Computed values

Q: What does r2SCAN molecular dynamics give for one impact of a neutral 8 eV He atom on clean W(100) surface (incident along the normal, on a line that passes 0.77 Å from W at the top and 1.23 Å from W 1.5 Å below the top, slab at 0 K) (remark: not checked against measurements; one trajectory, not a mean)?
A: The N_broken (slab bonds, final) is 0.00.